Ba3Ga4Si2 (C2/m), (110) surface, thickness t = 4.0 Å; r2SCAN meta-GGA; average nearest-neighbor distance: 2.660 Å; film thickness (nucleus to nucleus): 3.014 Å; min. internuclear distance: 2.306 Å